{"formula": "Fe2CuGe2", "sg": "Pmma, No. 51", "case": "neutral Cu vacancy defect (Vac_Cu), 30-atom cell, from the pure elements", "xc": "DFT-PBEsol", "remark": "doubtful", "formation enthalpy [eV]": 0.71}